First-principles data

Task: estimate the HSE06 result for interstitial Rh (Rh_i) in monoclinic hafnium(IV) oxide in P21/c, monoclinic (charge 0, spin 1/2, about C1 symmetry, nucleus: Hf with 7 O at 2.13 to 2.26 Å and 1 Rh at 2.46 Å, 2.46 Å from the atom with the most spin) (remark: hardly checked against measurements for such a metal; this charge is never the stable one; the isotropic part lacks core polarization).
Answer: ¹⁷⁷Hf principal hyperfine coupling constant (smallest in magnitude) -15.3 MHz, ¹⁷⁷Hf principal hyperfine coupling constant (middle by magnitude) -15.5 MHz and ¹⁷⁷Hf A-tensor eigenvalue of largest magnitude -18.7 MHz

Task: estimate the HSE06 result for the Si-Al pair (SiHf–AlSi) in hafnon (hafnium(IV) silicate) (charge 0, spin 1/2, about C1 symmetry, nucleus: Hf with 8 O at 2.10 to 2.43 Å, 3.54 Å from the atom with the most spin) (remark: a lower, rearranged state exists; the isotropic part lacks core polarization).
Answer: ¹⁷⁷Hf principal hyperfine coupling constant (smallest in magnitude) -7.81 MHz, ¹⁷⁷Hf principal hyperfine coupling constant (middle by magnitude) -8.92 MHz and ¹⁷⁷Hf A-tensor eigenvalue of largest magnitude -9.41 MHz